the gas-phase ion-pair formation e⁻ + TeOBr → TeO⁺ + Br⁻ + e⁻ by CCSD(T)//ωB97X-D3(BJ) (remark: not checked against measurements) → minimum energy thermochemically required for the reaction at 0 K 7.89 eV